DFT results

According to PBEsol on r²SCAN geometries, La on Ti's site (0.3 Å outside the electrode's outer plane that the polarization points towards; nearest its centre are La at 0.0 Å, N at 2.4 Å and O at 2.4 Å) in a stack of orthorhombic Hf0.5Zr0.5O2 capacitor with TiN(111) electrodes and an excess of 5.6 oxygen atoms per nm² (remark: atoms' shifts narrowly missed their lab check; one small model of the interface; the oxide has a head-to-head domain wall) has an initial-state Ti 2p CLS due to the defect, average of 2 atoms at r = 3.1 Å from the defect center, the 2nd highest of 3 sets at that distance of -0.08 eV, a defect-induced Ti 2p core-level binding energy shift (initial-state approximation, single atom at 3.1 Å from the defect centre, highest-valued of 3 groups there) of 0.06 eV, an initial-state shift in the 4f binding energy of one hafnium atom caused by the defect centered 3.1 Å away of -0.35 eV, an initial-state Ti 2p binding-energy shift caused by the defect (one atom 3.2 Å from the defect's centre, the 4th highest in value of 4 sorts there) of -0.01 eV, an initial-state Ti 2p core-level shift (CLS) in binding energy due to the defect for a single atom at 3.2 Å from its centre (3rd highest in value of 4 inequivalent sites there) of 0.05 eV and an initial-state Ti 2p CLS due to the defect, average of 2 atoms at r = 3.2 Å from the defect center, the 2nd highest of 4 sets at that distance of 0.15 eV.

According to PBEsol on r²SCAN geometries, interstitial H (3.2 Å into the electrode from the electrode's outer plane; nearest its centre are H at 0.0 Å, Ti at 1.7 Å and Ti at 1.8 Å) in a stack of amorphous SiO2 layer between (001)-oriented TiN electrodes with an additional 1.7 oxygen atoms per square nanometre (remark: atoms' shifts narrowly missed their lab check; one small model of the interface) has an initial-state shift in the 2p binding energy of one titanium atom caused by the defect centered 3.5 Å away of 0.10 eV.